TaIrZn (space group Cmcm)
functional: isotropic Eliashberg theory in PBEsol
superconducting temperature by isotropic Eliashberg theory: 3.4 K

ErRu3C (space group Pm-3m)
functional: isotropic Eliashberg theory in r2SCAN
superconducting temperature by isotropic Eliashberg theory: 0.0 K

sodium copper hydride NaCuH3 (space group I4/mcm, #140)
functional: isotropic Eliashberg theory in r2SCAN
superconducting temperature by isotropic Eliashberg theory: 5.0 K

B19 AuCd (space group Pmma, #51)
functional: isotropic Eliashberg theory in PBEsol
superconducting temperature by isotropic Eliashberg theory: 0.0 K

Heusler YPd2Sn
functional: isotropic Eliashberg theory in PBEsol
superconducting temperature by isotropic Eliashberg theory: 5.1 K
observed: superconducting temperature 4.92 K (D0_3 (BiF3 type))

intermetallic YSn2 (space group Cmmm, #65)
functional: isotropic Eliashberg theory in PBEsol
superconducting temperature by isotropic Eliashberg theory: 0.3 K

1T-TiSe2 (space group P-3m1)
functional: isotropic Eliashberg theory in PBEsol
superconducting temperature by isotropic Eliashberg theory: 1.2 K

Zr2CI2 (space group P-3m1, #164)
functional: isotropic Eliashberg theory in PBEsol
superconducting temperature by isotropic Eliashberg theory: 0.0 K

thorium beryllium silicide ThBe2Si2 (space group I4/mmm, #139)
functional: isotropic Eliashberg theory in PBEsol
superconducting temperature by isotropic Eliashberg theory: 2.5 K

intermetallic Li2TlIn (space group Fm-3m, #225)
functional: isotropic Eliashberg theory in PBEsol
superconducting temperature by isotropic Eliashberg theory: 2.0 K

strontium palladium carbide SrPdC3 (space group P6/mmm, #191)
functional: isotropic Eliashberg theory in PBEsol
superconducting temperature by isotropic Eliashberg theory: 0.2 K

β-molybdenum diboride (space group R-3m, #166)
functional: isotropic Eliashberg theory in r2SCAN
superconducting temperature by isotropic Eliashberg theory: 0.6 K

hexagonal antiperovskite NaBa3N
functional: isotropic Eliashberg theory in r2SCAN
superconducting temperature by isotropic Eliashberg theory: 0.0 K

C15 KBi2
functional: isotropic Eliashberg theory in PBEsol
superconducting temperature by isotropic Eliashberg theory: 3.0 K
observed: superconducting temperature 3.6 K (half of normal resistance lost)

MgZn2-type KNa2
functional: isotropic Eliashberg theory in PBEsol
superconducting temperature by isotropic Eliashberg theory: 0.0 K

HfTi2 (space group P6/mmm)
functional: isotropic Eliashberg theory in PBEsol
superconducting temperature by isotropic Eliashberg theory: 1.1 K